Simulation summary

When WPt6Cu [P4/mmm] is calculated with r²SCAN, the states at Fermi level with spin-orbit coupling is 0.59 per eV per atom and the cohesive energy with spin-orbit coupling is 5.52 eV/atom.

We ran r2SCAN+U on rhombohedral Mn2K3O8 [R-3m] and found that its wavelength (dip in reflectance) is 460 nm and its reflectance (dip in reflectance) is 15 %.

When rhombohedral PtRh6Ba3B2 [R-3m] is calculated with r²SCAN, the calculated band gap with spin-orbit coupling is 0.00 eV.

We ran r2SCAN+U+rVV10 on (NH4)2Fe(SO4)2·6H2O [P21/c] and found that its other spins edge below the valence band top is 1.40 eV and its other spins edge above the conduction band bottom is 0.03 eV.

We ran HSE06 on Ba2MgIn2P4 [C2/m] and found that its calculated band gap is 1.07 eV.

We ran r²SCAN on orthorhombic AlTi5 [Cmmm] and found that its states at the Fermi level per eV per atom of its element (Ti 3d) is 0.85 and its states at the Fermi level per eV per atom of its element (Al 3p) is 0.18.

We ran r2SCAN+rVV10 on monoclinic ScGeTe3 [P21/m] and found that its permittivity at 633 nm (ε1) is 13 and its permittivity at 633 nm (ε2) is 11.

When rhombohedral Ti3Zn2O8 [R-3m] is calculated with r²SCAN, the elastic constant (C11) is 345 GPa, the elastic constant (C12) is 122 GPa, the elastic constant (C13) is 89.7 GPa, the elastic constant (C33) is 190 GPa, the elastic constant (C44) is 29.9 GPa and the elastic constant (C14) is 17.5 GPa.

We ran r2SCAN+U on tetragonal CoNiSr2O6 [I4/mmm] and found that its formation energy is -1.80 eV per atom.

We ran r²SCAN on tetragonal Sn4Ag3MgSr2 [P-4m2] and found that its quadrupole coupling size (Mg) is 2.75 MHz and its highest NQR line (Mg) is 0.825 MHz.

When tetragonal AlCuNi2 [P4/mmm] is calculated with r²SCAN, the quadrupole coupling size (Cu) is 15.8 MHz, the highest NQR line (Cu) is 7.89 MHz, the field gradient Vzz (Al) is -0.18 ×10²¹ V/m², the field gradient's asymmetry (Al) is 0.00, the quadrupole coupling size (Al) is 0.652 MHz and the highest NQR line (Al) is 0.196 MHz.

When monoclinic ZnCuSi2O6 [C2/c] is calculated with r2SCAN+U, the electrons per atom (filled shells, O 2p) is 5.2 and the band centre from the valence band top (filled shells, O 2p) is -3.07 eV.